With DFT (r2SCAN), we obtain for Ti₂Ni₂Al (P4₂/mnm, #136) a total magnetic moment per atom of 0.00 μ_B/atom.

With DFT (r2SCAN), we obtain for PbBi₂O₄ (C2/m, #12) a r2SCAN Eg w/o SOC of 2.33 eV.

Calculations on AgAu8Zn2 (C2/m) with DFT (r2SCAN) yield a heat of formation of -0.12 eV/atom.

Calculations on MgCoSn₃ (C2/m, #12) with DFT (r2SCAN) yield a resistivity–mean free path product along the worst axis of 37.3 ×10⁻¹⁶ Ω m².